r2SCAN+rVV10 gives Ag3Te2S (space group Cmcm, no. 63) an atomic volume of 26.4 Å³/atom.